Computed values

r2SCAN predicts that an O atom (neighbours Ga at 1.83 Å (which has 4 O), In at 2.12 Å (5 O), In at 2.15 Å (5 O); 4.0 Å from the defect) at an O vacancy holding one H (charge +1; as H on metal; the missing O was bonded to 3 In; nearest metals In at 2.0 Å, In at 2.1 Å, In at 2.3 Å, Zn at 3.1 Å and In at 3.1 Å) in amorphous InGaZnO4 (remark: such values missed their lab check; a learned potential made the glass) has a C_Q(¹⁷O) of 5.27 MHz and an electric field gradient asymmetry parameter of 0.59.